DFT results

At the HSE06 level, a Si dangling bond (backed by three Si, a centre of the Pb family) with N in place of the Si near the interface of (110) silicon with a SiO2 overlayer (Si side of interface 2, d = 0.8 Å) (remark: one site in one model) shows a net spin moment, q = 0 of 0.00 μ_B, a length of the shortest bond formed by the N atom, with Si, charge state 0 of 1.813 angstrom and a q_IAO(N), charge state 0 of -1.01 e.